Computed values

With rev-vdW-DF2, we obtain for an ordered monolayer of the phosphonic acid C8H19O3P (R-PO(OH)2 → RPO3H* + H*, R = octyl, H* on a surface anion) on bare MgO(100) surface (areal density 4.55 nm⁻², 2-molecule supercell) (remark: not checked against measurements; protons moved, so the layer isn't quite the equation's product; the molecules pull a cation off the surface, and may etch it) an average reaction energy per adsorbate (uncoated surface and gas as reference, negative = favourable) of -3.15 eV and an area-normalised energy of reaction between the uncoated substrate and the vapour (negative when exothermic) of -14.3 eV/nm².
Calculations on SiH<sub>3</sub>CH<sub>3</sub>* dissociation to SiH<sub>2</sub>CH<sub>3</sub>* and H* on the Ni/Si-terminated NiSi(111) surface at a preadsorbed CO coverage of 8.6 nm⁻² (in-plane cell area 1.16 nm²) with harmonic transition-state theory on rev-vdW-DF2 (remark: this method missed its lab check on clean surfaces' barriers; the surface itself rearranges) yield a log10 k<sub>fwd</sub> (s⁻¹) at 200 °C of 1.5, a log10 k<sub>fwd</sub> (s⁻¹) at 300 °C of 3.2, a log10 k<sub>fwd</sub> (s⁻¹) at 400 °C of 4.3 and a log10 of the reactive sticking probability at 300 °C, assuming no blocking by the layer of -9.4.